Relaxed structures from a DFT study of Mo on Al's site in InAl3P4 (P-43m)

They can include metastable forms and reference structures, such as a clean host or a free molecule. Learned potentials proposed many of the starting structures, and made any amorphous part.

A periodic cell (Al17In6MoP24, charge -2, net moment 1 μB), relaxed in DD-RSH-CAM:
48
Lattice="-5.5794 -5.5794 5.5794 -5.5794 5.5794 5.5794 -5.5794 0 -11.1589" pbc="T T T"
P -7.034 -1.446 -9.695
Al -8.383 -0.004 -8.334
P -7.073 1.472 -7.057
P -9.696 -1.486 -7.013
Al -8.334 -2.825 -5.57
In -5.611 0.015 -5.626
Al -8.39 2.754 -5.605
In -11.18 -0.054 -5.536
P -9.654 -4.103 -4.112
P -12.629 -1.504 -4.091
P -7.009 -1.469 -4.121
P -9.701 1.438 -4.115
Mo -11.155 -2.828 -2.795
Al -8.362 -0.025 -2.781
Al -2.784 0.006 -2.798
Al -11.152 2.773 -2.799
P -7.015 -4.138 -1.462
P -9.671 -1.508 -1.506
P -4.113 -1.458 -1.456
P -12.602 1.44 -1.481
P -7.026 1.474 -1.478
P -9.69 4.13 -1.48
In -11.119 -0.055 -0.065
Al -8.352 -2.776 -0.026
In -16.689 0.018 0.03
In -5.593 -0.001 -0.009
Al -8.375 2.796 -0.019
P -9.684 -4.135 1.426
P -12.607 -1.482 1.417
P -4.128 1.442 1.448
P -9.708 1.454 1.438
P -7.03 4.126 1.441
P -7.031 -1.463 1.472
Al -11.146 -2.794 2.749
Al -13.921 -0.004 2.74
Al -5.581 -2.795 2.814
Al -8.361 0.019 2.78
Al -11.147 2.782 2.786
Al -5.577 2.781 2.778
P -7.042 -4.135 4.137
P -9.69 -1.466 4.089
P -7.016 1.453 4.125
P -4.135 4.11 4.103
Al -8.369 -2.776 5.59
In -11.127 -0.002 5.568
Al -8.347 2.795 5.586
P -9.699 1.474 7.041
Al -8.36 -0.023 8.343

A periodic cell (Al17In6MoP24, charge +3), relaxed in DD-RSH-CAM:
48
Lattice="-5.5794 -5.5794 5.5794 -5.5794 5.5794 5.5794 -5.5794 0 -11.1589" pbc="T T T"
P -6.992 1.521 -7.09
Al -8.33 -2.716 -5.632
In -11.111 0.028 -5.615
In -5.49 -0.028 -5.547
Al -8.409 2.863 -5.529
P -9.757 -4.051 -4.059
P -12.6 -1.496 -4.069
P -7.035 -1.449 -4.132
P -9.702 1.46 -4.126
Mo -11.164 -2.766 -2.784
Al -2.789 -0.021 -2.791
Al -8.317 0.054 -2.842
Al -11.159 2.797 -2.792
Al -5.58 2.784 -2.761
P -7.023 -4.11 -1.472
P -9.722 -1.496 -1.508
P -4.114 -1.467 -1.462
P -12.62 1.465 -1.455
P -9.697 4.098 -1.459
P -7.032 1.445 -1.444
Al -8.317 -2.847 0.044
In -11.21 0.031 0.034
In -5.568 -0.02 -0.012
In -0.09 -0.029 -0.038
Al -8.353 2.774 0.011
P -7.033 -1.451 1.446
P -9.678 1.43 1.447
P -9.7 -4.106 1.476
P -12.613 -1.453 1.476
P -4.137 1.466 1.471
P -7.043 4.116 1.46
Al -2.826 -0.036 2.716
Al -5.583 -2.795 2.761
Al -8.37 -0.031 2.79
Al -11.129 2.783 2.775
Al -5.613 2.781 2.803
Al -13.914 -0.036 2.865
P -7.042 -4.105 4.105
P -9.706 -1.454 4.13
P -4.129 -1.457 4.107
P -7.063 1.429 4.135
P -4.132 4.129 4.132
Al -8.424 -2.847 5.536
In -11.17 -0.018 5.584
Al -8.387 2.773 5.571
P -9.711 1.446 7.025
P -7.042 4.101 7.038
Al -8.426 0.052 8.422

A periodic cell (Al17In6MoP24, charge -3), relaxed in DD-RSH-CAM:
48
Lattice="-5.5794 -5.5794 5.5794 -5.5794 5.5794 5.5794 -5.5794 0 -11.1589" pbc="T T T"
P -7.058 -1.424 -9.666
Al -8.41 0.025 -8.31
P -7.089 1.495 -7.052
P -9.708 -1.47 -6.981
In -5.622 0.039 -5.624
Al -8.416 2.766 -5.608
In -11.134 -5.531 -5.516
Al -8.346 -2.812 -5.537
In -11.199 -0.046 -5.499
P -9.668 -4.079 -4.082
P -12.658 -1.501 -4.064
P -7.013 -1.447 -4.108
P -9.709 1.45 -4.095
Mo -11.171 -2.808 -2.776
Al -5.577 -2.775 -2.78
Al -8.373 -0.017 -2.763
Al -2.8 0.027 -2.78
Al -11.172 2.781 -2.781
P -9.676 -1.503 -1.497
P -12.624 1.449 -1.461
P -7.048 1.499 -1.461
P -9.7 4.149 -1.474
P -7.019 -4.116 -1.447
P -4.128 -1.436 -1.438
In -11.133 -0.052 -0.059
Al -8.359 -2.76 -0.014
In -5.613 0.022 0.005
Al -8.395 2.821 -0.003
P -9.7 -4.112 1.442
P -12.634 -1.471 1.421
P -9.729 1.471 1.448
P -7.044 -1.439 1.494
P -4.159 1.464 1.47
P -7.047 4.148 1.458
Al -11.167 -2.768 2.765
Al -5.593 -2.775 2.834
Al -13.927 0.02 2.756
Al -8.378 0.048 2.796
Al -5.601 2.801 2.803
P -9.709 -1.441 4.102
P -7.027 1.465 4.148
P -4.166 4.135 4.125
P -7.062 -4.111 4.157
Al -8.396 -2.762 5.615
In -11.141 0.02 5.587
Al -8.356 2.816 5.603
P -9.712 1.499 7.056
Al -8.381 -0.01 8.361

A periodic cell (Al17In6MoP24, charge -3, net moment 4 μB), relaxed in DD-RSH-CAM:
48
Lattice="-5.5794 -5.5794 5.5794 -5.5794 5.5794 5.5794 -5.5794 0 -11.1589" pbc="T T T"
P -7.053 -1.429 -9.679
Al -8.412 -0.004 -8.315
P -9.736 -1.486 -6.992
P -7.16 1.419 -6.983
Al -8.348 -2.811 -5.562
In -5.614 0.028 -5.613
Al -8.414 2.77 -5.583
In -11.134 -5.527 -5.517
In -11.194 -0.025 -5.519
P -9.594 -4.145 -4.137
P -7.027 -1.449 -4.106
P -9.727 1.459 -4.092
Mo -11.185 -2.802 -2.775
Al -5.588 -2.775 -2.772
Al -8.356 0.014 -2.763
Al -2.803 0.018 -2.786
Al -11.174 2.79 -2.785
P -12.604 1.459 -1.464
P -7.014 1.505 -1.459
P -9.706 4.145 -1.469
P -7.037 -4.118 -1.445
P -9.596 -1.422 -1.428
P -4.127 -1.444 -1.439
Al -8.351 -2.746 0.013
In -11.137 -0.047 -0.047
In -5.604 0.017 0.011
Al -8.384 2.818 -0.004
P -9.697 -4.118 1.441
P -12.607 -1.487 1.428
P -7.035 -1.434 1.507
P -9.725 1.482 1.455
P -4.139 1.458 1.467
P -7.044 4.138 1.46
Al -11.145 -2.77 2.765
Al -5.614 -2.785 2.838
Al -13.918 -0.013 2.757
Al -8.383 0.051 2.796
Al -5.588 2.792 2.797
P -9.719 -1.438 4.097
P -7.037 1.479 4.139
P -4.155 4.137 4.125
P -7.064 -4.128 4.156
Al -8.397 -2.764 5.589
In -11.153 0.017 5.582
Al -8.369 2.799 5.608
P -7.159 -1.409 7.012
P -9.744 1.501 7.061
Al -8.392 0.025 8.363

A periodic cell (Al17In6MoP24, charge -1, net moment 2 μB), relaxed in DD-RSH-CAM:
48
Lattice="-5.5794 -5.5794 5.5794 -5.5794 5.5794 5.5794 -5.5794 0 -11.1589" pbc="T T T"
P -7.047 -1.44 -9.683
P -9.72 -1.481 -7.002
P -7.112 1.47 -7.044
Al -8.334 -2.805 -5.576
In -5.604 0.028 -5.627
Al -8.407 2.775 -5.58
In -11.135 -5.55 -5.534
In -11.194 -0.042 -5.533
P -9.634 -4.106 -4.11
P -7.008 -1.456 -4.129
P -9.715 1.444 -4.109
Mo -11.163 -2.802 -2.787
Al -8.34 0.002 -2.791
Al -2.792 0.009 -2.789
Al -11.161 2.786 -2.79
P -7.017 -4.129 -1.458
P -9.633 -1.48 -1.488
P -4.119 -1.455 -1.455
P -12.607 1.445 -1.47
P -7.023 1.484 -1.471
P -9.693 4.137 -1.475
In -11.124 -0.042 -0.051
Al -8.348 -2.787 -0.006
In -5.595 0.002 -0.007
Al -8.377 2.801 -0.013
P -9.695 -4.13 1.433
P -12.6 -1.477 1.423
P -9.705 1.455 1.441
P -7.038 -1.453 1.472
P -4.144 1.452 1.46
P -7.042 4.128 1.454
Al -11.145 -2.787 2.761
Al -5.598 -2.787 2.818
Al -13.908 -0.006 2.759
Al -8.37 0.016 2.789
Al -2.835 -0.007 2.822
Al -11.148 2.788 2.784
Al -5.594 2.788 2.795
P -7.049 -4.13 4.146
P -9.701 -1.455 4.106
P -7.037 1.456 4.139
P -4.152 4.123 4.127
Al -8.393 -2.787 5.587
In -11.143 0.001 5.583
Al -8.364 2.801 5.595
P -7.106 -1.478 7.065
P -9.719 1.484 7.051
Al -8.4 0.002 8.369

A periodic cell (Al17In6MoP24, charge -1, net moment 4 μB), relaxed in DD-RSH-CAM:
48
Lattice="-5.5794 -5.5794 5.5794 -5.5794 5.5794 5.5794 -5.5794 0 -11.1589" pbc="T T T"
P -7.032 -1.417 -9.683
P -9.682 -1.467 -7.023
P -7.146 1.486 -6.969
In -11.135 -5.531 -5.553
Al -8.3 -2.809 -5.622
In -5.602 0.046 -5.608
Al -8.441 2.77 -5.534
P -9.601 -4.085 -4.182
P -7.002 -1.467 -4.135
P -9.74 1.414 -4.085
Mo -11.164 -2.783 -2.786
Al -8.355 -0.035 -2.781
Al -2.792 -0.011 -2.788
Al -11.161 2.787 -2.79
P -12.581 1.417 -1.494
P -7.036 1.464 -1.474
P -9.708 4.159 -1.477
P -7.019 -4.115 -1.437
P -9.584 -1.494 -1.388
P -4.12 -1.458 -1.439
In -11.132 -0.059 -0.031
In -5.6 -0.001 0.002
Al -8.383 2.804 -0.028
Al -8.317 -2.788 0.06
P -12.638 -1.463 1.444
P -9.707 1.461 1.434
P -4.142 1.467 1.441
P -7.042 4.126 1.438
P -9.694 -4.135 1.461
P -7.007 -1.449 1.513
Al -11.175 -2.789 2.751
Al -5.568 -2.789 2.828
Al -13.929 0.036 2.769
Al -8.37 0.025 2.789
Al -2.814 0.033 2.812
Al -11.147 2.786 2.793
Al -5.598 2.789 2.787
P -7.048 -4.134 4.12
P -9.733 -1.452 4.065
P -7.036 1.462 4.145
P -4.156 4.112 4.133
Al -8.425 -2.788 5.521
In -5.607 -0.059 5.605
In -11.138 -0.003 5.574
Al -8.357 2.804 5.609
P -7.156 -1.489 6.963
P -9.707 1.465 7.054
Al -8.386 -0.033 8.358

A periodic cell (Al17In6MoP24, charge -2, net moment 3 μB), relaxed in DD-RSH-CAM:
48
Lattice="-5.5794 -5.5794 5.5794 -5.5794 5.5794 5.5794 -5.5794 0 -11.1589" pbc="T T T"
P -7.019 -1.437 -9.694
Al -8.362 0.026 -8.347
P -9.667 -1.479 -7.034
P -7.091 1.491 -7.009
Al -8.318 -2.837 -5.604
In -5.626 0.022 -5.611
Al -8.404 2.747 -5.568
P -9.64 -4.072 -4.151
P -7.023 -1.485 -4.119
P -9.718 1.409 -4.106
Mo -11.162 -2.787 -2.795
Al -8.373 -0.05 -2.768
Al -2.782 -0.003 -2.798
Al -11.151 2.764 -2.797
P -4.114 -1.459 -1.455
P -12.583 1.409 -1.491
P -7.038 1.47 -1.477
P -9.702 4.145 -1.481
P -7.024 -4.128 -1.443
P -9.621 -1.532 -1.427
Al -8.337 -2.787 0.036
In -11.108 -0.072 -0.04
In -16.669 0.027 0.021
In -5.594 0.002 -0.01
Al -8.386 2.802 -0.025
P -9.7 -4.145 1.448
P -12.629 -1.471 1.433
P -9.706 1.465 1.446
P -4.122 1.453 1.431
P -7.031 4.123 1.436
P -7.006 -1.452 1.498
Al -11.171 -2.789 2.746
Al -13.94 0.031 2.746
Al -5.556 -2.791 2.816
Al -8.362 0.024 2.783
Al -11.156 2.782 2.793
Al -5.572 2.785 2.772
P -7.023 -4.147 4.117
P -9.719 -1.456 4.066
P -7.019 1.466 4.12
P -4.123 4.096 4.105
Al -8.387 -2.792 5.526
In -5.601 -0.072 5.592
In -11.128 0.002 5.571
Al -8.34 2.803 5.589
P -7.102 -1.521 6.974
P -9.685 1.468 7.043
Al -8.35 -0.051 8.332

A periodic cell (Al17In6MoP24, charge -2, net moment 5 μB), relaxed in DD-RSH-CAM:
48
Lattice="-5.5794 -5.5794 5.5794 -5.5794 5.5794 5.5794 -5.5794 0 -11.1589" pbc="T T T"
Al -8.384 -0.026 -8.337
P -9.71 -1.505 -7.02
P -7.132 1.397 -7.001
Al -8.336 -2.83 -5.575
In -11.168 -0.043 -5.554
In -5.608 0.002 -5.622
Al -8.387 2.751 -5.597
P -9.597 -4.176 -4.169
P -7.021 -1.468 -4.107
P -9.707 1.444 -4.115
P -12.615 4.117 -4.119
Mo -11.158 -2.801 -2.792
Al -8.357 0.001 -2.77
Al -2.782 -0.004 -2.798
Al -11.149 2.771 -2.797
P -7.035 -4.143 -1.462
P -4.116 -1.458 -1.458
P -12.596 1.447 -1.484
P -7.003 1.489 -1.477
P -9.685 4.12 -1.473
P -9.586 -1.427 -1.416
In -11.131 -0.043 -0.051
Al -8.344 -2.774 0.003
In -16.693 0.003 0.027
In -5.586 0.002 -0.007
Al -8.374 2.784 -0.013
P -9.687 -4.151 1.426
P -12.588 -1.5 1.422
P -4.114 1.439 1.446
P -7.028 4.124 1.437
P -7.018 -1.451 1.485
P -9.715 1.462 1.455
Al -11.13 -2.794 2.746
Al -13.921 -0.026 2.736
Al -5.592 -2.796 2.816
Al -8.362 0.026 2.783
Al -11.162 2.782 2.797
Al -5.567 2.784 2.767
P -7.035 -4.15 4.136
P -9.704 -1.453 4.082
P -7.012 1.465 4.11
P -4.125 4.109 4.093
Al -8.376 -2.776 5.562
In -11.135 0.005 5.566
Al -8.352 2.788 5.578
P -7.133 -1.423 6.976
P -9.716 1.486 7.043
Al -8.365 -0.004 8.336

A periodic cell (Al17In6MoP24, net moment 1 μB), relaxed in DD-RSH-CAM:
48
Lattice="-5.5794 -5.5794 5.5794 -5.5794 5.5794 5.5794 -5.5794 0 -11.1589" pbc="T T T"
In -5.587 0.008 -11.146
P -7.067 1.466 -7.047
Al -8.35 -2.785 -5.595
In -11.16 -0.024 -5.564
In -5.567 0.01 -5.604
Al -8.386 2.791 -5.569
P -9.67 -4.116 -4.119
P -7.021 -1.45 -4.137
P -9.708 1.452 -4.121
Mo -11.155 -2.799 -2.793
Al -8.348 0.012 -2.804
Al -2.787 -0.009 -2.794
Al -11.159 2.786 -2.794
P -7.024 -4.133 -1.462
P -9.666 -1.475 -1.48
P -4.118 -1.467 -1.461
P -12.613 1.455 -1.466
P -7.022 1.46 -1.469
P -9.694 4.113 -1.465
Al -8.348 -2.801 0.002
In -11.155 -0.019 -0.027
In -5.582 -0.011 -0.006
Al -8.365 2.779 -0.009
P -9.69 -4.129 1.448
P -12.607 -1.465 1.447
P -9.702 1.443 1.443
P -7.038 -1.462 1.462
P -4.13 1.448 1.456
P -7.035 4.113 1.452
Al -11.148 -2.795 2.774
Al -5.592 -2.795 2.797
Al -13.932 -0.014 2.786
Al -8.367 -0.002 2.787
Al -2.804 -0.015 2.788
Al -11.153 2.783 2.779
Al -5.581 2.784 2.793
P -7.048 -4.13 4.125
P -9.697 -1.465 4.108
P -4.13 -1.468 4.124
P -7.032 1.443 4.13
P -4.131 4.127 4.129
Al -8.384 -2.799 5.573
In -11.15 -0.012 5.575
Al -8.369 2.781 5.581
P -9.716 1.465 7.039
P -7.041 4.117 7.037
P -7.068 -1.474 7.057
Al -8.389 0.014 8.371

A periodic cell (Al17In6MoP24, net moment 3 μB), relaxed in DD-RSH-CAM:
48
Lattice="-5.5794 -5.5794 5.5794 -5.5794 5.5794 5.5794 -5.5794 0 -11.1589" pbc="T T T"
P -7.047 -1.446 -9.686
P -9.713 -1.487 -7.01
P -7.145 1.459 -7.038
Al -8.307 -2.785 -5.593
In -5.565 0.041 -5.636
Al -8.428 2.791 -5.569
In -11.167 -5.539 -5.536
In -11.176 -0.049 -5.54
P -6.985 -1.436 -4.152
P -9.594 -4.119 -4.125
P -9.72 1.438 -4.111
Mo -11.159 -2.809 -2.79
Al -8.319 0.013 -2.819
Al -2.787 -0.008 -2.794
Al -11.16 2.786 -2.793
P -6.992 -4.138 -1.461
P -9.594 -1.475 -1.484
P -4.115 -1.465 -1.459
P -12.6 1.44 -1.473
P -7.024 1.473 -1.474
P -9.688 4.13 -1.482
In -11.136 -0.047 -0.052
Al -8.314 -2.81 0
In -5.598 -0.015 -0.017
Al -8.372 2.789 -0.014
P -9.68 -4.126 1.438
P -12.603 -1.481 1.421
P -9.701 1.435 1.428
P -7.038 4.117 1.449
P -7.032 -1.46 1.471
P -4.162 1.442 1.455
Al -11.145 -2.796 2.76
Al -5.596 -2.796 2.81
Al -13.888 -0.018 2.783
Al -8.367 0.003 2.787
Al -2.848 -0.02 2.791
Al -11.137 2.784 2.77
Al -5.598 2.786 2.801
P -7.059 -4.124 4.137
P -9.704 -1.464 4.097
P -7.033 1.435 4.144
P -4.167 4.14 4.144
Al -8.421 -2.806 5.573
In -11.133 -0.016 5.585
Al -8.362 2.789 5.586
P -9.713 1.477 7.047
P -7.138 -1.472 7.055
Al -8.417 0.014 8.387
